## Y3In11 (Immm)
r²SCAN results
unscreened Drude plasma energy: 4.21 eV
smallest eigenvalue of the unscreened plasma frequency tensor: 3.97 eV
lowest-energy plasmon: 11.58 eV
negative of the ratio of the real to the imaginary part of the permittivity at 633 nm: 0.45
αs (opaque sample): 29 %
visible light transmission (VLT) through a 10 nm film: 15 %

## CeRuSn (C2/m)
r²SCAN results
shortest Ce–Ru bond length: 2.26 angstrom
shortest Ru–Sn bond length: 2.71 angstrom

## TiV5Sb2 (P-4m2)
r²SCAN results
elastic constant C11: 334 GPa
elastic constant C12: 93.4 GPa
elastic constant C13: 108 GPa
elastic constant C33: 292 GPa
elastic constant C44: 49.8 GPa
elastic constant C66: 59.7 GPa

## tin vanadium fluoride (SnVF2) (C2/m, no. 12)
HSE06 results
maximum absolute local magnetic moment on V (atomic-sphere integration): 2.27 Bohr magnetons